Calculated properties

Ir (iridium) (Fm-3m), Cu randomly substituted for Ir, 5.8 per 100 lattice sites by DFT-PBEsol -> typical Cu–Cu NN distance 3.42 angstrom, typical distance d(Cu–Ir) to the closest Ir atom 2.69 angstrom, typical Ir–Ir NN distance 2.69 angstrom